First-principles data

r2SCAN+SOC gives the (110) surface of ZrNH (space group F-43m) (3.5 Å film) (remark: doubtful: it includes the strain energy of another functional's geometry) a specific surface energy of 1.22 J m⁻².
vdW-DF2 predicts that a neutral aluminum vacancy (V_{Al}) (next to 11 Al and 1 In) in Al8 In1 (space group I4/mmm) (simulation box of 27 atoms) (remark: doubtful) has a DOS within ~0.4 eV of EF of 0.413 states/eV per atom.
DFT (PBEsol) predicts that LiBaAlF6 (space group P312) (remark: without LO-TO splitting) has a highest phonon wavenumber at q = 0 (without LO–TO splitting) of 579 1/cm.
r2SCAN+SOC predicts that a neutral boron vacancy (V_{B}) in B1 In1 Zr3 (space group Pm-3m) (35-atom host supercell, chemical potentials taken from the elemental phases) (remark: doubtful: it includes the strain energy of another functional's geometry) has an energy of formation of 1.86 eV.
SevenNet-0 (machine-learned potential) gives Al4 Ru1 Sc5 (space group P4/mmm) a bulk modulus B of 85 GPa.
BEEF-vdW gives a neutral Zr-on-Zn antisite (next to 4 Al, 4 Zn and 4 Zr) in Zr2Zn3Al3 (space group Pmmm) (32-atom cell) a DOS within ~0.4 eV of EF of 0.386 states/eV per atom.
MACE-MPA-0 (machine-learned potential) gives Fe4 Ru1 Zr5 (1 1 0) (space group P4/mmm) (4.5-Å-thick slab) a specific surface energy of 1.71 J m⁻².
DFT (PBEsol) predicts that Co3 Zn1 (11-20) (space group P-6m2) (3.8-Å-thick slab) has a calculated band gap of 0.00 eV.